* conversion of adsorbed (CH3)3CNH2 and adsorbed oxygen into adsorbed CH3C(CH2)(CH3)NH2 and adsorbed OH on Ru(0001): rev-vdW-DF2 (remark: this method missed its lab check) activation barrier from the separately adsorbed reactants 1.46 eV
* reaction HI* + F* → HF* + I* on Mo(110): optB88-vdW//rev-vdW-DF2 (remark: the same calculation in rev-vdW-DF2 missed its lab check) activation barrier from the separately adsorbed reactants 0.05 eV